First-principles data

Crystal	System	Functional	Remark	Result
surface reaction CH3C(O)2CHC(CH)O_ads → CH3C(O)2CC(CH)O_ads + H_ads on single-crystal Ru(10-15)	-	rev-vdW-DF2	this method missed its lab check	reaction barrier measured from the adsorbed reactant 0.52 eV
vapor-phase abstraction reaction of AlH(CH3)2 with hydrogen atoms producing AlH(CH2)(CH3) and H2	-	ωB97X-D3(BJ)	-	R_C–H (reacting bond in reactant 1) 1.11 angstrom; Mayer bond order in reactant 1 of the C–H bond involved in the reaction 0.93; Hirshfeld charge of Al in the first reactant 0.55 e; Hirshfeld atomic charge of the carbon at the reaction centre in the first reactant -0.32 e
the gas-phase reaction IrCp(CO)(PMe3) → IrCp(PMe3) + CO	-	PBE0-D3(BJ)	not checked against measurements	BDE_298 318.3 kJ mol⁻¹; molar reaction entropy Δ_rS_m at 298 K and 1 bar 166 J/(mol K)
aqueous conversion of [Ce(C6H4O2)(OH)(H2O)4] (pentagonal bipyramidal, doublet, ligand bound by 2 phenolic O) to [Ce(C6H4O2)(OH)(H2O)3] (trigonal prismatic, doublet, ligand bound by 2 phenolic O)	balanced by liquid water; ligand, in any protonation state: catecholate	ωB97M-V/SMD//B3LYP-D4 with 12 explicit outer waters and a learned potential's vibrations	not checked against measurements; unsure by about 10 kJ/mol	ΔG° at 25 °C 12.0 kJ mol⁻¹